Compound	Symmetry	Functional	Density of states within about 0.4 eV of the Fermi level [states/eV per atom]
Sb$_3$Ga$_3$N$_5$As	P3m1	DFT (r2SCAN)	0.200